Simulation summary

3C-SiC (F-43m), Fe on C's site, neutral, Fe relaxed off the site, like an interstitial beside a vacancy
functional: HSE06 (partly with r²SCAN force constants) + T-matrix and Boltzmann transport
remark: the same calculation in r2SCAN missed its lab check; may not be converged in the phonon mesh; from a small supercell, whose images affect the defect strongly
κ<sub>lat</sub>(300 K) at a defect concentration of 1×10¹⁷ cm⁻³: 538 W/m·K
κ<sub>L</sub> at 300 K with 1 × 10¹⁸ defects/cm³: 513 W/m·K
phonon thermal conductivity at 300 K and a defect density of 1 × 10¹⁹ cm⁻³: 389 W/m·K
κ<sub>L</sub> at 300 K with 1 × 10²⁰ defects/cm³: 186 W/m·K